First-principles data

* gaseous La(NCO)3, name: tris(isocyanato)lanthanum: ωB97X-D3(BJ) La-N distance (center to ligand) 2.310 Å, smallest N-La-N angle 117 degrees, largest N-La-N angle 118 degrees